clean Cu(111) surface, surface Cu atom (bonded to 9 Cu, and to Sb of the adsorbate; level with the adsorbate-free surface's top heavy atom; one of 3 alike) beside reacted SbCl3 (split into Sb (on Cu) and 3 × Cl (on Cu)), 1.14 nm⁻² coverage | r²SCAN+rVV10 (remark: other products may be lower) | shortest bond length Cu-Cu: 2.44 Å | longest bond length Cu-Cu: 2.62 Å | bond length Cu-Sb (to the adsorbate): 2.51 Å